Within HSE06 (partly with r2SCAN force constants) + T-matrix and Boltzmann transport, B on Ga's site in wurtzite GaN (P63mc) (neutral, 1e20 defects/cm³, averaged over directions) (remark: the same calculation in r2SCAN missed its lab check; from a small supercell, whose images affect the defect strongly) is found to have a reduction of the lattice thermal conductivity at 300 K of 34 % and an added thermal resistivity at 300 K of 2.1 m K/kW.
Within HSE06 (partly with r2SCAN force constants) + T-matrix and Boltzmann transport, magnesium at an interstitial site in c-In₂O₃ (charge +2, no free-carrier scattering, 1e20 defects/cm³) (remark: the same calculation in r2SCAN missed its lab check on dopants that give free carriers; the defect's scattering is probably a little low) is found to have a reduction of the lattice thermal conductivity at 300 K of 14 % and an added thermal resistivity at 300 K of 13 m K/kW.
Cd on Ge's site in diamond-cubic Ge (Fd-3m) (charge -2, no free-carrier scattering, 1e20 defects/cm³) was studied in HSE06 (partly with r2SCAN force constants) + T-matrix and Boltzmann transport (remark: the same calculation in r2SCAN missed its lab check on dopants that give free carriers), where its reduction of the lattice thermal conductivity at 300 K equals 40 % and its added thermal resistivity at 300 K equals 10 m K/kW.
Within HSE06 (partly with r2SCAN force constants) + T-matrix and Boltzmann transport, indium-site germanium in ZnInGaO₄ (R3m, #160) (ordered model, charge +1, no free-carrier scattering, 1e20 defects/cm³, averaged over directions) (remark: the same calculation in r2SCAN missed its lab check on dopants that give free carriers; the defect's scattering is probably a little low; the real, disordered material conducts heat much less well; probably a little high, from the phonon mesh) is found to have a reduction of the lattice thermal conductivity at 300 K of 7.6 % and an added thermal resistivity at 300 K of 3.2 m K/kW.
Within HSE06 (partly with r2SCAN force constants) + T-matrix and Boltzmann transport, silicon-site magnesium in 3C-SiC (F4̄3m, #216) (charge -2, no free-carrier scattering, 1e20 defects/cm³) (remark: the same calculation in r2SCAN missed its lab check on dopants that give free carriers; the defect's scattering is probably a little low; may not be converged in the phonon mesh) is found to have a reduction of the lattice thermal conductivity at 300 K of 35 % and an added thermal resistivity at 300 K of 0.99 m K/kW.
Within HSE06 (partly with r2SCAN force constants) + T-matrix and Boltzmann transport, manganese at a substitutional site in C (Fd3̄m, #227) (charge -1, no free-carrier scattering, 1e20 defects/cm³) (remark: the same calculation in r2SCAN missed its lab check on dopants that give free carriers; from a small supercell, whose images affect the defect strongly) is found to have a reduction of the lattice thermal conductivity at 300 K of 75 % and an added thermal resistivity at 300 K of 1.1 m K/kW.
Within r2SCAN + T-matrix and Boltzmann transport, gallium-site lanthanum in zinc-blende GaP (neutral, 1e20 defects/cm³) (remark: this method missed its lab check; rough, as an atom is too loosely held to be harmonic) is found to have a reduction of the lattice thermal conductivity at 300 K of 73 % and an added thermal resistivity at 300 K of 26 m K/kW.
Magnesium-site lead in rock-salt MgO (neutral, 1e20 defects/cm³) was studied in PBEsol (partly with r2SCAN force constants) + T-matrix and Boltzmann transport (remark: the same calculation in r2SCAN missed its lab check), where its reduction of the lattice thermal conductivity at 300 K equals 37 % and its added thermal resistivity at 300 K equals 11 m K/kW.
Oxygen-site phosphorus in alpha-Al₂O₃ (R3̄c, #167) (charge -1, no free-carrier scattering, 1e20 defects/cm³, averaged over directions) was studied in r2SCAN + T-matrix and Boltzmann transport (remark: this method missed its lab check on dopants that give free carriers; the defect's scattering is probably a little low), where its reduction of the lattice thermal conductivity at 300 K equals 26 % and its added thermal resistivity at 300 K equals 9.1 m K/kW.
Hydrogen at an interstitial site in wurtzite InN (charge +1, no free-carrier scattering, 1e20 defects/cm³, averaged over directions) was studied in PBEsol (partly with r2SCAN force constants) + T-matrix and Boltzmann transport (remark: the same calculation in r2SCAN missed its lab check on dopants that give free carriers; the defect's scattering is probably a little low; from a small supercell, whose images affect the defect strongly; the host's gap nearly or wholly closes in this functional; rough, as an atom is too loosely held to be harmonic), where its reduction of the lattice thermal conductivity at 300 K equals 47 % and its added thermal resistivity at 300 K equals 7.8 m K/kW.
Within HSE06 (partly with r2SCAN force constants) + T-matrix and Boltzmann transport, gallium-site boron in ZB GaAs (neutral, 1e20 defects/cm³) (remark: the same calculation in r2SCAN missed its lab check) is found to have a reduction of the lattice thermal conductivity at 300 K of 28 % and an added thermal resistivity at 300 K of 8.6 m K/kW.
Molybdenum at an interstitial site in wurtzite AlN (neutral, 1e20 defects/cm³, averaged over directions) was studied in HSE06 (partly with r2SCAN force constants) + T-matrix and Boltzmann transport (remark: the same calculation in r2SCAN missed its lab check; from a small supercell, whose images affect the defect strongly), where its reduction of the lattice thermal conductivity at 300 K equals 64 % and its added thermal resistivity at 300 K equals 5.3 m K/kW.
Within HSE06 (partly with r2SCAN force constants) + T-matrix and Boltzmann transport, hydrogen at an interstitial site in wurtzite BeO (charge +1, no free-carrier scattering, 1e20 defects/cm³, averaged over directions) (remark: the same calculation in r2SCAN missed its lab check on dopants that give free carriers; the defect's scattering is probably a little low; rough, as an atom is too loosely held to be harmonic) is found to have a reduction of the lattice thermal conductivity at 300 K of 53 % and an added thermal resistivity at 300 K of 3.0 m K/kW.
Within PBEsol (partly with r2SCAN force constants) + T-matrix and Boltzmann transport, hafnium-site phosphorus in m-HfO₂ (charge -1, P relaxed off the site, no free-carrier scattering, 1e20 defects/cm³, averaged over directions) (remark: the same calculation in r2SCAN missed its lab check on dopants that give free carriers; the defect's scattering is probably a little low; the host's anharmonic force constants fit less well than usual) is found to have a reduction of the lattice thermal conductivity at 300 K of 16 % and an added thermal resistivity at 300 K of 14 m K/kW.
Nitrogen-site hydrogen in beta-Si₃N₄ (2c (on the threefold axis) N site, neutral, H relaxed off the site, 1e20 defects/cm³, averaged over directions) was studied in HSE06 (partly with r2SCAN force constants) + T-matrix and Boltzmann transport (remark: the same calculation in r2SCAN missed its lab check; this method makes the pure crystal's conductivity far too high; a defect's relative effect may be much too large; rough, as an atom is too loosely held to be harmonic), where its reduction of the lattice thermal conductivity at 300 K equals 61 %.
Within HSE06 (partly with r2SCAN force constants) + T-matrix and Boltzmann transport, indium-site niobium in zinc-blende InP (charge +2, no free-carrier scattering, 1e20 defects/cm³) (remark: the same calculation in r2SCAN missed its lab check on dopants that give free carriers; the defect's scattering is probably a little low; from a small supercell, whose images affect the defect strongly) is found to have a reduction of the lattice thermal conductivity at 300 K of 64 % and an added thermal resistivity at 300 K of 25 m K/kW.